Simulation summary

[RPBE] diffusion of the pair of substitutional Zn and a vacancy on Si sites along the (110) twin boundary in MnP-type NiSi (remark: not checked against measurements): energy of the defect at the boundary minus that of the same defect in bulk NiSi = -0.86 eV